We ran RPBE on a threefold-coordinated Ga with a dangling bond, bonded to two As and one O, near the interface of Al2O3 on the cation-terminated In0.5Ga0.5As(001) surface (0.5 Å into the In0.5Ga0.5As from interface 2, the lower cation-terminated (001) face of In0.5Ga0.5As against Al2O3, total charge 0, reaction: Ga-H + HF → Ga-F + H2) (remark: one path at one site in one model; not checked against measurements) and found that its E_a (forward) is 0.09 eV, its reverse barrier is 0.71 eV and its ΔE_rxn is -0.61 eV.
We ran r2SCAN ΔSCF on r2SCAN+rVV10 geometries on a Ru atom (bonded to 7 C, and to Mo of the surface) of intact adsorbed tricarbonyl(2,3-dimethylbutadiene)ruthenium on bare Mo(110) (coverage 0.89 per nm²) (remark: its lab check passed, but had no case like this; its calibration, in a metal, may not carry over; at best metastable, as a reacted form is lower; less sure for a transition metal in a compound) and found that its E_B(Ru 3d5/2) (E_F = 0, calibrated to one experimental line) is 280.68 eV.